Calculated properties

TaNb8 (I4/mmm, no. 139); DFT-r2SCAN; 11 component of the elastic stiffness tensor in Voigt notation: 256 GPa; 12 component of the elastic stiffness tensor in Voigt notation: 138 GPa; 13 component of the elastic stiffness tensor in Voigt notation: 138 GPa; 33 component of the elastic stiffness tensor in Voigt notation: 256 GPa; 44 component of the elastic stiffness tensor in Voigt notation: 19.2 GPa; 66 component of the elastic stiffness tensor in Voigt notation: 19.6 GPa
RbHg2I (Cmcm, no. 63); r2SCAN+rVV10; electron band mass: 0.51 mₑ
Cd2Mn2O7 (P-1, no. 2); r2SCAN+U; magnetic moment: 0.00 Bohr magnetons per atom
CaRhAuGa2 (P4/nmm, no. 129); DFT-r2SCAN; small-sphere absorption in water over the 400–700 nm range: 24 μm²/μm³; small-sphere absorption in water over the 700–1350 nm range: 4.7 μm²/μm³